Calculations on SrPbW2O8 (space group No. 82) with r2SCAN+rVV10 yield a shear modulus μ of 32 GPa and a modulus of elasticity in tension of 85 GPa.
Calculations on Y2Hf4Ga3N3 (space group Cmcm) with DFT-r2SCAN yield a shear modulus μ of 86 GPa and a modulus of elasticity in tension of 214 GPa.
With r2SCAN+rVV10, we obtain for CsScHf3N5 (space group No. 10) a shear modulus μ of 104 GPa and a modulus of elasticity in tension of 259 GPa.
With DFT-r2SCAN, we obtain for Pt8Al (space group I4/mmm) a shear modulus μ of 76 GPa and a modulus of elasticity in tension of 209 GPa.